Computed values

compound, space group, system, method, result
Zn2SeTe (1 1 0) surface, #122, film 18.6 angstroms in thickness, SOGGA, CBM depth below vacuum 3.92 eV
Co3Ti2Ge, #194, "Al substitutional on Ge, 1 in every 6 substituted", SevenNet-l3i5 (machine-learned potential), substitution energy E_sub 0.12 eV